First-principles data

crystal	symmetry	system	functional	remark	substitution energy [eV]
Ta2NbW5	P-4m2	Ti substitutional on Nb (Ti_Nb), site fraction 1/4	r2SCAN+SOC	doubtful: it includes the strain energy of another functional's geometry	0.1
SnS	P21/m	P substituting for S, 1 in 16	PET-MAD-S 1.6 (machine-learned potential)	doubtful: it includes the strain energy of another functional's geometry	1.4
Ga2Al5P7	R3m	As substitutional on P (As_P) (site 5 of 7), site fraction 1/21	N12	doubtful: it includes the strain energy of another functional's geometry	0.4
Ti3SiO8	Pm	Bi substitutional on Ti (Bi_Ti) (site 3 of 3), site fraction 1/6	MS0	doubtful: it includes the strain energy of another functional's geometry	8.4
strontium scandate	Cmcm	Y substitutional on Sr (Y_Sr), site fraction 1/6	DFT-r2SCAN	-	-0.4
reidite (ZrSiO4)	I41/a	Br substituting for O, 1 in 16	DFT-PBEsol	-	7.3
tetragonal PTO	-	P substitutional on Ti (P_Ti), site fraction 1/8	DFT-PBEsol	doubtful	4.9
ZrMo2B4	C2/m	Ta substitutional on Mo (Ta_Mo), site fraction 1/10	r2SCAN+SOC	-	-0.9
Ba2Au4Ga3Sb	P-4m2	As substitutional on Sb (As_Sb), site fraction 1/4	DFT-PBEsol	-	0.1
ThBrCl	P21/m	I substituting for Br, 1 in 8	r2SCAN+D4+SOC	-	0.7
T′-La2CuO4	I4/mmm	Co substituting for Cu, 1 in 5	vdW-DF-C09	doubtful: it includes the strain energy of another functional's geometry	-0.4
Sc2CuSi3	Fmmm	Y substituting for Sc (next to 2 Cu and 10 Si), 1 in 12	DFT-PBEsol	-	-0.3
Cs4AuHCl2	P2/m	Te substituting for Cl (site 1 of 2), 1 in 8	MS-PBEl	doubtful: it includes the strain energy of another functional's geometry	3.1
Sc4RuZnGa2	R-3m	Ir substituting for Ru, 1 in 4	DFT (LDA)	doubtful: it includes the strain energy of another functional's geometry	-0.7
Mg2Sc2Ir4B	I4/mmm	N substitutional on B (N_B), site fraction 1/4	r2SCAN+SOC	doubtful: it includes the strain energy of another functional's geometry	1.7
ZrRh3B	Pm-3m	Au substitutional on Rh (Au_Rh), site fraction 1/24	DFT-PBEsol	-	2.5
6H-Ba4Ta2O9	P6_3/m	P substitutional on O (P_O) (4-fold site), site fraction 1/18	DFT-HSE06	-	5.3
Sc5Si3	P6_3/mcm	Sn substitutional on Sc (Sn_Sc) (15-fold site), site fraction 1/20	DFT-r2SCAN	-	1.5
ordered In0.5Ga0.5Sn	P4/mmm	Zn substitutional on Ga (Zn_Ga), site fraction 1/8	DFT (LDA)	doubtful: the k-mesh, or the interpolation on it, may be too coarse	0.7
LuCuSi	P6_3/mmc	La substitutional on Lu (La_Lu), site fraction 1/8	DFT-PBEsol	-	0.4
Ag2GeSbS4	Pmn2_1	N substitutional on S (N_S) (site 2 of 3), site fraction 1/16	DFT-r2SCAN	doubtful: the cells may differ in a second way, such as a distortion that only some of them made, so their differences needn't come from the stated change	1.2
monoclinic Ga2S3	Cc	As substituting for S (site 1 of 3), 1 in 24	DFT-PBEsol	-	2.0
LiAuP2	C2/m	Zn substitutional on Au (Zn_Au), site fraction 1/12	DFT-r2SCAN	doubtful	0.8
Ga5AlPSb5	P1	Sn substitutional on Sb (Sn_Sb) (site 5 of 5), site fraction 1/10	DFT-PBEsol	-	0.8